DFT results

Q: What does r²SCAN+rVV10 give for Bi4O5S [#2]?
A: The net magnetic moment μ is 0.00 Bohr magnetons per atom.

Task: estimate the r2SCAN result for Sn2Al3F17 [#15].
Answer: net magnetic moment μ 0.00 Bohr magnetons per atom